Simulation summary

## Pb6S5 (C2/m)
GGA-PBEsol results
Θ_D (elastic): 172.9 K

## LuOH (#166)
r2SCAN+D3(BJ) results
remark: without LO-TO splitting
maximum zone-center phonon frequency (no LO-TO splitting): 1223 1/cm

## Ba2AuO2Br (#166)
MACE-MPA-0 (machine-learned potential) results
volume per atom: 28.4 Å³/atom

## Mg2CdZnO4 (P-42m)
MGGAC results
calculated bandgap energy: 2.11 eV